SrAl2Ga2S7 [No. 2] | optPBE-vdW (remark: doubtful: it includes the strain energy of another functional's geometry) | energy of mixing from SrGa4S7 and SrAl4S7 in the C2/c structure 2.145 meV/atom